Calculated properties

With r²SCAN, we obtain for the BaO₂Sn(010) surface in P2₁/c, #14 an ionization potential of 3.56 eV.
With r2SCAN+U+rVV10, we obtain for the (010) surface of TiSnO4 in Cmmm an ionization potential of 7.46 eV.
Calculations on the S₃Sr(101) surface in P-42₁m, #113 with r²SCAN yield an ionization potential of 4.80 eV.
Calculations on the In₂O₆Sr₃(101) surface in I4/mmm, #139 with r²SCAN yield an ionization potential of 4.68 eV.
With r²SCAN, we obtain for the CsO₃Pa(100) surface in Pm-3m, #221 an ionization potential of 4.15 eV.
With r²SCAN, we obtain for the Ag₈Bi₇Cl₄₀K₈Y(102) surface in P-1, #2 an ionization potential of 6.32 eV.
Calculations on the K₂O₄W(001) surface in I4/mmm, #139 with r²SCAN yield an ionization potential of 4.20 eV.
With r²SCAN, we obtain for the zircon-type O₄VY(100) surface an ionization potential of 7.57 eV.
Calculations on the Ba₂N₂Zn(110) surface in I4/mmm, #139 with r2SCAN+rVV10 yield an ionization potential of 2.71 eV.
Calculations on the (0001) surface of 2H-TaSe2 in P63/mmc with r2SCAN+rVV10 yield an ionization potential of 5.71 eV.
With r²SCAN, we obtain for the HgMg₃O₄(010) surface in Pmn2₁, #31 an ionization potential of 6.09 eV.
With r²SCAN, we obtain for the Ga₂₄O₄₈Si₅Ti(101) surface in P2/m, #10 an ionization potential of 8.13 eV.
Calculations on the (101) surface of Mg2Cd2TeSe3 in C2 with r²SCAN yield an ionization potential of 6.13 eV.
With r²SCAN, we obtain for the Ca₄GeO₈Si(310) surface in F-43m, #216 an ionization potential of 4.52 eV.
Calculations on the BiNO₄(100) surface in Aem2, #39 with r²SCAN yield an ionization potential of 8.50 eV.
With r2SCAN+U, we obtain for the GeMgNiO₄(001) surface in Imma, #74 an ionization potential of 6.98 eV.
Calculations on the Ca₂CdO₄Sr(201) surface in Cmmm, #65 with r²SCAN yield an ionization potential of 4.03 eV.
Calculations on the CN₂Zn(110) surface in I-42d, #122 with r²SCAN yield an ionization potential of 6.32 eV.
Calculations on the (100) surface of KEuAsSe3 in P21/c with r2SCAN+rVV10 yield an ionization potential of 2.64 eV.
With r2SCAN+rVV10, we obtain for the Cd₅S₄Te(11-20) surface in R3m, #160 an ionization potential of 5.70 eV.
With r²SCAN, we obtain for the (100) surface of MgO2 in Pa-3 an ionization potential of 5.93 eV.
With r2SCAN+rVV10, we obtain for the Al₄Bi₂SnTe(102) surface in I-42m, #121 an ionization potential of 4.73 eV.
With r2SCAN+rVV10, we obtain for the (0001) surface of SrGa2Sb2O7 in R32 an ionization potential of 6.00 eV.
With r²SCAN, we obtain for the (110) surface of Sr3WN4 in Pmn21 an ionization potential of 2.24 eV.
Calculations on the Pb₄S₃Se(01-18) surface in R-3m, #166 with r²SCAN yield an ionization potential of 4.66 eV.
Calculations on the Ag₂S₄SiSr(100) surface in I-42m, #121 with r²SCAN yield an ionization potential of 5.33 eV.
Calculations on the β-GaHO₂(010) surface in Pmn2₁, #31 with r²SCAN yield an ionization potential of 5.52 eV.
Calculations on the BiNbO₄(010) surface in Cmc2₁, #36 with r²SCAN yield an ionization potential of 6.90 eV.
Calculations on the Al₂Ba₄S₅Te₂(100) surface in P4/mbm, #127 with r²SCAN yield an ionization potential of 5.04 eV.
Calculations on the ScSn₆Te₈(01-15) surface in R-3, #148 with r2SCAN+rVV10 yield an ionization potential of 5.03 eV.
Calculations on the MgSiSr(101) surface in Pnma, #62 with r²SCAN yield an ionization potential of 2.46 eV.
Calculations on the (001) surface of CaTi2O5 in Pmmn with GGA-PBEsol yield an ionization potential of 5.54 eV.